Calculated properties

TiNb3S8 (titanium niobium sulfide) (P-3m1), -1% (0001) biaxial strain / r2SCAN+D3(BJ) / unit cell dimension a: 6.676 Å / lattice parameter c: 5.872 Å / calculated density: 4.271 g cm⁻³ / mean distance to the closest neighbouring atom: 2.438 Å / smallest first-neighbour distance of titanium: 2.421 Å / maximum distance from Ti to its first-shell neighbors: 2.421 Å
TaNbO5 (tantalum niobium oxide) (Pm), +2.4% (001) biaxial strain / PBEsol (remark: doubtful) / effective mass of electrons: 0.43 m0
Zr2Sn (I4/mcm) / LDA / average volume per atom: 21.8 A^3/atom
Mn2Cd5Ga intermetallic (Pbam) / BLYP / net spin moment: 0.84 μB per atom
Ti2ReSe2Te4 (P3m1) / rVV10 / near-Fermi-level density of states (DOS, window half-width ≈ 0.2 eV): 0.666 states/eV per atom / spin polarisation of the electronic states near the Fermi level: 27.15 % / largest on-site spin moment: 0.391 μ_B
MgSc3O (magnesium scandium oxide) (Cmmm) / r2SCAN / formation energy: -1.34 eV per atom
Cu2HgSnS2Se2 (C2) / HSE06 (remark: doubtful: it includes the strain energy of another functional's geometry) / total energy with respect to the Fmm2-ordered phase: 8.158 meV atom⁻¹
C6H4S4 (P-1), at 0.5 GPa / HSE06+D3(BJ) / calculated minimum vertical band gap: 2.578 eV / orientationally averaged effective hole mass (harmonic average): 2.175 m0